Calculated properties

1. HLiO<sub>3</sub>Y<sub>2</sub> in Immm, No. 71: PBEsol electron effective mass 0.50 electron masses
2. Br<sub>6</sub>Na<sub>2</sub>Te in Fm-3m, No. 225: PBEsol electron effective mass 0.32 electron masses
3. Cs<sub>4</sub>Cu<sub>4</sub>SeTe<sub>3</sub> in Cm, No. 8: PBEsol electron effective mass 0.32 electron masses
4. F<sub>3</sub>K<sub>3</sub>O<sub>3</sub>Te in R3, No. 146: r2SCAN+D4 electron effective mass 0.76 electron masses